Within r²SCAN, tetragonal ordered ZrCuSn0.5Si0.5As in P-4m2 is found to have an electrons per atom (filled shells, As 4p) of 4.0 and a band centre from the Fermi level (filled shells, As 4p) of -4.37 eV.
Within r²SCAN, NbMn3Pd12 in P4/mmm is found to have an electrons per atom (filled shells, Nb 4d) of 3.9, a band centre from the Fermi level (filled shells, Nb 4d) of -3.29 eV, an electrons per atom (filled shells, Mn 3d) of 5.4, a band centre from the Fermi level (filled shells, Mn 3d) of -2.91 eV, an electrons per atom (filled shells, Pd 4d) of 9.3 and a band centre from the Fermi level (filled shells, Pd 4d) of -2.85 eV.